Computed values

formula & case & lab value & functional & theoretical energy gap [eV] \\
\hline
gamma-AgI & biaxially strained by +3% in the (001) plane & unstrained AgI (zincblende, F-43m): band gap 2.8 eV & GFN1-xTB (tight binding) & 2.59 \\